Within rev-vdW-DF2, an adlayer of ScCp on Sc/Si-terminated ScSi(010) (axes c < a < b) (A = 1.16 nm²) (remark: not checked against measurements; at best metastable in rev-vdW-DF2) is found to have a mean formation energy per adsorbate (5.2 per nm², against Sc(s), CH4(g) and H2(g)) of 4.19 eV.